Ag2CuAl3 (Pm) / EAM (force field) (remark: doubtful: it relaxed to a cell whose proportions differ from the given one's by over 8%; without LO-TO splitting) / maximum zone-center phonon frequency (no LO-TO splitting) 295 1/cm
BaSrZnAs₂ (#36) / HSE06 (remark: without LO-TO splitting) / maximum zone-center phonon frequency (no LO-TO splitting) 188 1/cm
Na₂PtSe₂ (#36), uniaxial strain ε = -1.2% along [010] / HSE06 (remark: without LO-TO splitting) / maximum zone-center phonon frequency (no LO-TO splitting) 229 1/cm
ScPt₂Zn (#139), uniaxial strain ε = -2.25% along [100] / r2SCAN (remark: without LO-TO splitting) / maximum zone-center phonon frequency (no LO-TO splitting) 273 1/cm
D022 VAl3 (I4/mmm), -0.5% biaxial strain in the (110) plane / HSE06 (remark: without LO-TO splitting) / maximum zone-center phonon frequency (no LO-TO splitting) 410 1/cm
Pb₃SnS₄ (#12), under biaxial strain of -1.5% in the (001) plane / r2SCAN (remark: without LO-TO splitting) / maximum zone-center phonon frequency (no LO-TO splitting) 239 1/cm
WZnAl2 (I-4m2), at 15 GPa / PBEsol (remark: without LO-TO splitting) / maximum zone-center phonon frequency (no LO-TO splitting) 410 1/cm
Nb₂TiSiC₄ (#156), [11̄00]–[0001] shear strain: +1.5% / PET-OMat-S (machine-learned potential) (remark: without LO-TO splitting) / maximum zone-center phonon frequency (no LO-TO splitting) 695 1/cm
RbClF₂ (#166) / r2SCAN (remark: without LO-TO splitting) / maximum zone-center phonon frequency (no LO-TO splitting) 457 1/cm
Cd₅S₃Te₂ (#160) / Stillinger-Weber (force field) (remark: without LO-TO splitting) / maximum zone-center phonon frequency (no LO-TO splitting) 361 1/cm
HfZrCuIn (#139), P = 15 GPa / PBEsol (remark: without LO-TO splitting) / maximum zone-center phonon frequency (no LO-TO splitting) 244 1/cm
FePt₂Ni (#123) / MACE-MPA-0 (machine-learned potential) (remark: without LO-TO splitting) / maximum zone-center phonon frequency (no LO-TO splitting) 207 1/cm